Calculated properties

When NaScBi2O6 (R3) (ε_biax = +3% in the (0001) plane, all other strains zero) is calculated with N12, the computed smallest direct gap is 0.722 eV.
When GaAlB2P4 (Pm) (ε_biax = -2.4% in the (100) plane, all other strains zero) is calculated with PBEsol (remark: doubtful: the gap is so narrow that the bands may be crossed or inverted), the computed smallest direct gap is 0.204 eV.
We ran HSE06 on Al5NAs4 (Imm2) and found that its computed smallest direct gap is 0.719 eV.
We ran r²SCAN on ScIn2AlN4 (C2/m) and found that its computed smallest direct gap is 2.372 eV.
We ran evGW@r2SCAN on YCuSnSe2S (Cc) ((100) in-plane biaxial strain of +2.4%) and found that its computed smallest direct gap is 2.137 eV.
We ran SCAN on AlBNP (P3m1) (-2% uniaxial strain along [1-100]) and found that its computed smallest direct gap is 1.673 eV.
We ran HSE06 on Mg2ZnO3 (P-6m2) and found that its computed smallest direct gap is 4.216 eV.
When InGa3Te2S2 (P3m1) (pressure: 3 GPa) is calculated with HSE06+D3(BJ), the computed smallest direct gap is 0.708 eV.
We ran r²SCAN on B3As2Sb (I-4m2) ((001) in-plane biaxial strain of +2%) and found that its computed smallest direct gap is 0.798 eV.
We ran evGW@r2SCAN on RbCsSc2Te4 (P-6m2) and found that its computed smallest direct gap is 3.280 eV.
When RbKBr2F2 (Cmcm) (+3% biaxial strain in the (100) plane) is calculated with HSE06, the computed smallest direct gap is 3.295 eV.
When ordered AlP0.75As0.25 (Amm2) is calculated with optB86b-vdW, the computed smallest direct gap is 1.456 eV.